First-principles data

[r²SCAN] PtAu (P-6m2, no. 187): ΔH_f = 0.04 eV per atom
[HSE] LiZnAsS4 (I-4, no. 82): calculated bandgap = 3.12 eV
[HSE] AsO (P3m1, no. 156): calculated direct band gap = 4.28 eV, calculated band gap including spin-orbit coupling = 4.17 eV
[r²SCAN] BaPtGaO (P4/nmm, no. 129): magnetization M = 0.00 μB/atom
[r2SCAN0] Sr16LaHf15O47F (P1): calculated bandgap = 6.79 eV
[r²SCAN] AgZn2IrO4 (P-3m1): cell volume per atom = 12.6 Å³ per atom
[r2SCANh] CuZn22GaMo8N32 (Cm, no. 8): calculated band gap including spin-orbit coupling = 2.29 eV, ρ = 6.01 g cm⁻³, decomposition energy (negative if stable) = 18 meV/atom
[r2SCAN+rVV10] Rb5Ce2GdS8 (C2/m, no. 12): cell volume per atom = 29.4 Å³ per atom
[r2SCAN+rVV10] Si2O(PO4)2 (P1, no. 1): magnetization M = 0.00 μB/atom
[r²SCAN] Ti2Au4N (P-3m1), (0001) surface: specific surface energy = 0.79 J/m2
[r²SCAN] LuCo15Ga16 (Fm-3m, no. 225): cell volume per atom = 12.2 Å³ per atom
[HSE] ordered In0.8Ga0.2As (I-4, no. 82): ΔH_f = -0.36 eV per atom
[the study of doping limits (r2SCAN, against HSE06's band edges)] ordered Ge0.5Si0.5 (R-3m, no. 166): E_CBM − E_pin for n-type doping = -0.97 eV, p-type pinning energy relative to the VBM = -1.74 eV
[r²SCAN] (0 0 1) Nb2O5 surface (P41212, no. 92), on: cation: energy of adsorption of NH3 at a metal or metalloid ion site = -1.11 eV
[r2SCAN+rVV10] KTh2Ga2Ge2N2 (R-3m, no. 166): G = 42 GPa, Young's modulus = 104 GPa
[GGA-PBEsol] Pt2Zn (Pmma, no. 51): magnetization M = 0.00 μB/atom